Calculated properties

We ran DEVSIM, from AMSET on r2SCAN's bands on Sc2ZnSe4 [Fd-3m, #227] (carriers: electrons, level: amset, length: 16, thickness: 5, oxide: 1, gates: 2, supply: 0.7, off: -8) (remark: with a gap too narrow to bar tunnelling) and found that its on-state drain current per unit width of the n-channel device is 938 μA/μm.